DFT results

formula & space group & case & theory & remark & Fermi-contact hyperfine coupling a for silicon-29 [MHz] & axial spin-dipolar term b of the ²⁹Si A-tensor (A∥ = a$_{iso}$ + 2b) [MHz] \\
\hline
4H-SiC & - & C vacancy complexed with substitutional Mg on the Si site (VC–MgSi), 4H polytype, charge +1, spin 1/2, on the hexagonal site of Si and the quasi-cubic site of C, about C1 symmetry, nucleus: Si with 4 C at 1.86 to 1.89 Å, 1.86 Å from the atom with the most spin & r2SCAN on HSE06 geometries & the isotropic part lacks core polarization & 24.2 & -0.37 \\
diamond cubic Si & Fd-3m & Be on Si's site, charge -1, spin 1/2, about C3v symmetry, nucleus: Si with 4 Si at 2.36 Å, 7.6 Å from the atom with the most spin, mean of 3 alike & HSE06 & probably depends on the cell's size; the isotropic part lacks core polarization & -2.39 & -1.44 \\